PBE0-D3(BJ)//ωB97X-D3(BJ) predicts that gaseous BF2Br (name: bromodifluoroborane) (remark: not checked against measurements; the ion is at best metastable) has an adiabatic electron affinity of 0.14 eV and an anion vertical detachment energy of 1.87 eV. B2GP-PLYP-D3(BJ)//ωB97X-D3(BJ) gives gaseous IrOF3 (name: trifluorooxoiridium) (remark: not checked against measurements; a ground state's spin is unsure) an adiabatic electron affinity of 3.80 eV and an anion vertical detachment energy of 5.10 eV. r2SCAN-D4//ωB97X-D3(BJ) predicts that gaseous Hf(OH) (name: hydroxohafnium) (remark: not checked against measurements; more diffuse functions might bind the anion more; the ion is at best metastable) has an adiabatic electron affinity of 0.19 eV. PBE0-D3(BJ)//ωB97X-D3(BJ) gives gaseous Hf(NMe2)3(OH) (name: tris(dimethylamido)(hydroxo)hafnium) (remark: not checked against measurements; more diffuse functions might bind the anion more; the ion is at best metastable) an adiabatic electron affinity of -0.54 eV and an anion vertical detachment energy of 0.32 eV. B2GP-PLYP-D3(BJ)//ωB97X-D3(BJ) predicts that gaseous Co(OMe)2 (name: dimethoxocobalt) (remark: not checked against measurements; spin-contaminated) has an adiabatic electron affinity of 1.02 eV and an anion vertical detachment energy of 1.41 eV. B2GP-PLYP-D3(BJ)//ωB97X-D3(BJ) predicts that gaseous SiH3(NCO) (name: (isocyanato)silane) (remark: not checked against measurements; the ion is at best metastable) has an adiabatic electron affinity of -0.47 eV and an anion vertical detachment energy of 1.21 eV. CCSD(T)//ωB97X-D3(BJ) predicts that gaseous Si(nPr)Cl (name: chloro(propyl)silicon) has an adiabatic electron affinity of 0.93 eV. PBE0-D3(BJ)//ωB97X-D3(BJ) gives gaseous AlMe2(nPr) (name: dimethyl(propyl)aluminium) (remark: not checked against measurements; the ion is at best metastable) an adiabatic electron affinity of 0.06 eV and an anion vertical detachment energy of 0.76 eV. B2GP-PLYP-D3(BJ)//ωB97X-D3(BJ) predicts that gaseous SiH(CF3) (name: hydrido(trifluoromethyl)silicon) has an adiabatic electron affinity of 1.72 eV. ωB97M-V//ωB97X-D3(BJ) gives gaseous ZnMe(py) (name: methyl(pyridine)zinc) (remark: not checked against measurements) an adiabatic electron affinity (the anion is in loosely held pieces) of 0.59 eV. CCSD(T)//ωB97X-D3(BJ) predicts that gaseous ZrCpF (name: (cyclopentadienyl)fluorozirconium) (remark: not checked against measurements; a ground state's spin is unsure) has an adiabatic electron affinity of 0.57 eV and an anion vertical detachment energy of 0.60 eV. ωB97M-V//ωB97X-D3(BJ) gives gaseous SOF4 (name: thionyl tetrafluoride) an adiabatic electron affinity of 2.40 eV. ωB97M-V//ωB97X-D3(BJ) predicts that gaseous CH3C(CH)OH (remark: not checked against measurements) has an adiabatic electron affinity of 1.20 eV. r2SCAN-D4//ωB97X-D3(BJ) predicts that gaseous FSO3H (name: fluorosulfonic acid) (remark: not checked against measurements) has an adiabatic electron affinity (the anion is in loosely held pieces) of 2.26 eV and an anion vertical detachment energy (the anion is in loosely held pieces) of 4.29 eV. r2SCAN-D4//ωB97X-D3(BJ) gives gaseous NbBr (name: niobium monobromide) (remark: not checked against measurements; a ground state's spin is unsure) an adiabatic electron affinity of 1.25 eV and an anion vertical detachment energy of 1.38 eV. B2GP-PLYP-D3(BJ)//ωB97X-D3(BJ) gives gaseous AlMe2(NHMe) (name: dimethyl(methylamido)aluminium) (remark: not checked against measurements; the ion is at best metastable) an adiabatic electron affinity of -0.34 eV and an anion vertical detachment energy of 0.29 eV. B2GP-PLYP-D3(BJ)//ωB97X-D3(BJ) predicts that gaseous Ge(dmamp)2 (name: bis(1-dimethylamino-2-methyl-2-propoxo)germanium) (remark: not checked against measurements; the ion is at best metastable) has an adiabatic electron affinity (the anion is rearranged) of -0.68 eV and an anion vertical detachment energy (the anion is rearranged) of 0.65 eV. B2GP-PLYP-D3(BJ)//ωB97X-D3(BJ) gives gaseous AlMe2(NHtBu) (name: (tert-butylamido)dimethylaluminium) (remark: not checked against measurements; the ion is at best metastable) an adiabatic electron affinity of -0.29 eV and an anion vertical detachment energy of 0.41 eV. r2SCAN-D4//ωB97X-D3(BJ) predicts that gaseous SnH3(SiMe3) (name: trihydrido(trimethylsilyl)tin) (remark: not checked against measurements; the ion is at best metastable) has an adiabatic electron affinity of -0.22 eV and an anion vertical detachment energy of 0.92 eV. ωB97M-V//ωB97X-D3(BJ) predicts that gaseous Si(nBu)F2 (name: butyldifluorosilicon) has an adiabatic electron affinity of 1.74 eV. ωB97M-V//ωB97X-D3(BJ) predicts that gaseous CH2CH2OH (remark: not checked against measurements) has an adiabatic electron affinity of 0.64 eV. ωB97M-V//ωB97X-D3(BJ) predicts that gaseous TaF4(CO) (name: carbonyltetrafluorotantalum) (remark: not checked against measurements) has an adiabatic electron affinity of 2.20 eV. PBE0-D3(BJ)//ωB97X-D3(BJ) gives gaseous ZnH(SiMe3) (name: hydrido(trimethylsilyl)zinc) (remark: not checked against measurements; the ion is at best metastable) an adiabatic electron affinity of -0.09 eV and an anion vertical detachment energy of 0.40 eV. B2GP-PLYP-D3(BJ)//ωB97X-D3(BJ) gives gaseous SbH2Ph (name: dihydrido(phenyl)antimony) (remark: not checked against measurements; the ion is at best metastable) an adiabatic electron affinity of -0.40 eV and an anion vertical detachment energy of 0.67 eV. ωB97M-V//ωB97X-D3(BJ) gives gaseous Al(iBu)Cl2 (name: dichloro(isobutyl)aluminium) (remark: not checked against measurements) an adiabatic electron affinity of 0.73 eV and an anion vertical detachment energy of 1.80 eV. ωB97M-V//ωB97X-D3(BJ) gives gaseous OtBu (name: tert-butoxyl radical) an adiabatic electron affinity of 1.78 eV. CCSD(T)//ωB97X-D3(BJ) predicts that gaseous Ir(OH) (name: hydroxoiridium) (remark: not checked against measurements; a ground state's spin is unsure) has an adiabatic electron affinity of 1.38 eV. B2GP-PLYP-D3(BJ)//ωB97X-D3(BJ) predicts that gaseous CHF2CHF2 (name: 1,1,2,2-tetrafluoroethane) (remark: not checked against measurements; the ion is at best metastable) has an adiabatic electron affinity (the anion is in loosely held pieces) of -0.43 eV and an anion vertical detachment energy (the anion is in loosely held pieces) of 4.44 eV. ωB97M-V//ωB97X-D3(BJ) gives gaseous CF3OH (name: trifluoromethanol) (remark: not checked against measurements) an adiabatic electron affinity (the anion is in loosely held pieces) of 0.60 eV and an anion vertical detachment energy (the anion is in loosely held pieces) of 2.98 eV. r2SCAN-D4//ωB97X-D3(BJ) gives gaseous Se(NHMe)2 (name: bis(methylamido)selenium) (remark: not checked against measurements; the ion is at best metastable) an adiabatic electron affinity (the anion is in loosely held pieces) of -0.10 eV and an anion vertical detachment energy (the anion is in loosely held pieces) of 1.98 eV. PBE0-D3(BJ)//ωB97X-D3(BJ) predicts that gaseous GaMe(NMe2)2 (name: bis(dimethylamido)(methyl)gallium) (remark: not checked against measurements; the ion is at best metastable) has an adiabatic electron affinity of -0.05 eV and an anion vertical detachment energy of 0.78 eV. CCSD(T)//ωB97X-D3(BJ) predicts that gaseous SO2F2 (name: sulfuryl fluoride) has an adiabatic electron affinity of 1.11 eV.